Calculated properties

## amorphous In-Ga-Zn oxide (In:Ga:Zn = 1:4:1), O atom (neighbours Ga at 1.85 Å (which has 4 O), In at 2.06 Å (4 O), Zn at 2.06 Å (4 O); 3.37 Å from the defect) at an O vacancy (charge +2; the missing O was bonded to 1 In, 1 Ga and 1 Zn; nearest metals Ga at 2.0 Å, Zn at 2.3 Å, In at 2.8 Å, Ga at 3.1 Å and Zn at 3.1 Å)
r²SCAN results
remark: such values missed their lab check; a learned potential made the glass; includes a lasting rearrangement of the glass
¹⁷O quadrupole coupling C_Q (eQV_zz/h): 5.89 MHz
electric field gradient asymmetry parameter: 0.30

## zinc-blende InP [F-43m], Sn on In's site next to interstitial H, in its lowest form at each charge
r²SCAN results
V_rel (q = 0): 9.3 Å³
dE_f/dε for biaxial strain in the (001) plane, tension positive, q = 0: -36 meV/%
lowest slope of formation energy vs. tensile strain among defect orientations, uniaxial stress along [110], charge 0: -38 meV/%
strain sensitivity of the defect formation energy under [110] uniaxial tensile stress, signed maximum over orientations (q = 0): 2 meV/%

## HfZrO4 [Pc], substitutional carbon on the oxygen site (C_{O}), 2Hf+2Zr-coordinated O site (mean 2.19 Å), net spin polarization 0 μB in the +2 charge state and 1 μB in the +1 charge state, +2 state taken in its metastable configuration
HSE06 results
remark: one charge is never the lowest (negative U); the host also self-traps holes; such barriers missed their lab check, and real ones can be far lower
hole capture barrier Eb (classical, CCD, initial charge state q = +1): 0.47 eV
Marcus activation energy for hole capture by the defect in charge state +1: 0.35 eV

## monoclinic ZrO2 [P21/c], F on O's site next to Y on Zr's site, charge -1, spin 1/2, on the O site with 3 Zr at a mean 2.09 Å, about C1 symmetry, nucleus: Zr with 7 O at 2.05 to 2.30 Å, 3.31 Å from the atom with the most spin
HSE06 results
Voronoi atomic spin population ρ: 0.061 electrons
PAW-sphere s spin population of the atom: 0.003 electrons
d contribution to the site's PAW-sphere spin magnetisation: 0.042 electrons

## aqueous Si(OH)3-N(CH3)SiH3 + OH⁻ reaction (Si–N cleavage, SiCN cluster model), 3 extra explicit H2O, [etchant] = 1 M, associative pathway
r²SCAN-D4/SMD//B3LYP-D4 results
remark: this method missed its lab check; the change with temperature is unreliable; ωB97M-V's Si-N barriers are far below those from measured etch rates
common logarithm of the transition-state theory (TST) rate per bond per second in 1 molar etchant at 80 °C: 3.4

## SiC [P63mc], Nb substituting for Si at the C-core vacancy-type Frank partial dislocation, 4H polytype, b = 1/4[0001], u = ⟨11-20⟩, stacking-fault plane (0001), lowest-energy core model found, linear defect density 1 per 12.3 Å
r²SCAN results
d_min(Nb–X) in bulk, X = any neighboring atom, charge state +1: 2.02 Å
q_Löwdin(Nb), bulk, defect charge +1: 1.23 e

## amorphous Ga-Zn oxide (Ga:Zn = 1:2), Zn atom (bonded to 4 O; to 5 O without the defect; 2.71 Å from the defect) at interstitial H (charge +1; as a hydroxyl; nearest metals Ga at 2.3 Å, Zn at 2.4 Å, Ga at 2.4 Å, Ga at 2.6 Å and Zn at 2.7 Å)
r²SCAN results
remark: such values missed their lab check; a learned potential made the glass
zinc-67 quadrupolar coupling C_Q: 18.1 MHz
electric field gradient asymmetry parameter: 0.76

## rs-Zn0.67Mg0.33O with 4.17 cation% Be, no applied stress, one SQS realization with cell contents Zn30Mg16Be2O48
r²SCAN+rVV10 results
remark: the same calculation in HSE06 missed its lab check
calculated bandgap energy (counting any defect levels): 2.39 eV